formula; symmetry; case; theory; result
AlBN2; Cm, No. 8; +3% uniaxial strain along [010]; CHGNet 0.3.0 (machine-learned potential); "energy relative to the unstrained cell 9.461 meV/atom; uniaxial stress, positive in tension 11.61 GPa"
TiNbCo4; R-3m, No. 166; +0.75% shear strain between [1-100] and [0001]; PET-OMat-S (machine-learned potential); "energy relative to the unstrained cell 0.217 meV/atom; shear stress 0.732 GPa"